Computed values

HSE06 on r2SCAN+rVV10 geometries gives monolayer SnS2 supported by a polar CuInP2Se6 monolayer (SnS2 on the polar layer's Cu-bearing face, √3×√3 on 1×1 cells twisted by 30°, polar layer strained to fit with its dipole pointing at the interface) (remark: not checked against measurements) a valence band maximum relative to the vacuum above (at Γ in the supercell's folded zone) of -6.043 eV, a fraction of the VBM state localized on layer 1 from the bottom of 100 %, a fraction of the VBM state localized on layer 2 from the bottom of 0.00 %, a conduction band minimum relative to the vacuum above (at M in the supercell's folded zone) of -4.922 eV, a layer 1 character of the conduction-band minimum (bottom layer = 1) of 3 % and a layer 2 character of the conduction-band minimum (bottom layer = 1) of 97 %.
r2SCAN+rVV10 gives 3-layer MoS2 with AbA BcB CbC stacking (stacking order: bottom → top, anions: uppercase) (remark: not checked against measurements) a VBM at Γ relative to the vacuum level above of -5.606 eV, a fraction of the VBM state localized on layer 1 from the bottom of 19 %, a fraction of the VBM state localized on layer 2 from the bottom of 59 %, a fraction of the VBM state localized on layer 3 from the bottom of 21 %, a conduction band edge at K with respect to the vacuum level above the slab of -4.438 eV and a layer 1 character of the conduction-band minimum (bottom layer = 1) of 100 %.
rev-vdW-DF2 predicts that a 3-layer stack of α-In2Se3 (fourfold side down) in AbBcA BaAcB AbBcA stacking (stacking order: bottom → top, anions: uppercase) (remark: not checked against measurements; rough, as the gap is nearly or fully closed) has a VBM relative to the vacuum level above of -6.482 eV and an E_CBM − E_vac (top side) of -6.564 eV.
rev-vdW-DF2 predicts that a bilayer of MoSSe (Se-Mo-S from the bottom) on WSe2 in AbA CbC stacking (sites lettered from the bottom, anions in capitals, strained to a common lattice) (remark: not checked against measurements) has a VBM relative to the vacuum level above of -6.044 eV and an E_CBM − E_vac (top side) of -4.759 eV.